Calculated properties

polar orthorhombic (Pca21) Hf0.5Zr0.5O2 with Gd on 12.5% of the cation sites and compensating vacancies on 3.12% of the O sites, stress-free, one quasi-random Hf14Zr14Gd4O62 cell, single domain, axis 1 the long one and 3 along the polarization as counted from fluorite; DFT-r2SCAN (remark: not checked against measurements); 33 component of the piezoelectric stress tensor e: -0.67 C/m²; 31 component of the piezoelectric stress tensor e: -0.38 C/m²; 32 component of the piezoelectric stress tensor e: -1.13 C/m²; 15 component of the piezoelectric stress tensor e: 0.14 C/m²; 24 component of the piezoelectric stress tensor e: 0.70 C/m²
RhPb (P6/mmm), r2SCAN structure; LAK + Boltzmann transport with a constant mean free path (remark: the same calculation in r2SCAN missed its lab check; so anisotropic that a polycrystal's value can lie far from the mean); single-band carrier concentration at 295 K from the absolute value of the mean RH: 0.775 ×10²² cm⁻³; μH/λ at 295 K (mean free path λ in nm): 5.20 cm²/(V s)